Simulation summary

α-cristobalite SiO2(101) with 4.9 single silanols per nm², etch step (*NH)2(*O)SiF + HF(g) + HF(g) → (*NH)(*O)SiF2···*NH2 + HF(g) (HF adding across the Si-N back bond, with a second HF as the proton's relay; NH in place of two of the site's O neighbours), 1.63 nm² cell by r²SCAN+rVV10 (remark: not checked against measurements; a better way to the gas may need less) -> E_des of the gaseous product 0.68 eV